| Crystal | Symmetry | Case | Method | Remark | Result |
|---|---|---|---|---|---|
| monoclinic Mg5SrTe6 | C2/m | - | M11 | - | calculated energy band gap 6.33 eV |
| tetragonal Cd3BeS4(100) surface | I-42m | d_slab = 14.0 Å | r2SCAN+rVV10 | - | calculated energy band gap 1.03 eV |
| CdZn4SeTe4 | R3m | (11-20) surface, 6.4 Å film | DFT (LDA) | doubtful: it includes the strain energy of another functional's geometry | surface energy γ 0.46 J/m^2 |
| monoclinic Sn2CdMg3O8 | Pm | - | WC | - | conduction-band effective mass 0.26 m₀ |
| hexagonal In3Ti4(0001) surface | P6_3/m | d_slab = 11.8 Å | r2SCAN+D3(BJ)-ATM | doubtful: it includes the strain energy of another functional's geometry | surface energy γ 1.52 J/m^2 |
| tetragonal TaTi4N4 | I4/m | - | MACE-MPA-0 (machine-learned potential) | - | min. optical phonon freq. at Γ (imag. as negative) 108.2 cm-1 |
| monoclinic Zn4CdTe5 | Cm | - | DFT (r2SCAN) | - | ΔH_f -0.56 eV atom⁻¹ |
| tetragonal RhRuZr4(101) surface | P4/mmm | d_slab = 15.6 Å | hybrid DFT (HSE06) | - | workfunction 2.99 eV |